According to r2SCAN+rVV10, NF3 adsorbed on a free monolayer of MoS2 (coverage 0.72 per nm², intact) has a d_min(N_ads···S_surf), nonbonded of 3.30 Å and a largest change in d(F–N) from the free to the adsorbed molecule of 0.001 Å.